PET-MAD-S 1.6 (machine-learned potential) gives TlKSi (space group P-6m2, #187) a ΔEf of 0.0 eV atom⁻¹.
r²SCAN+SOC predicts that SbGa3Se4TeS (space group Cm, #8) has an average electron effective mass of 0.48 m_0.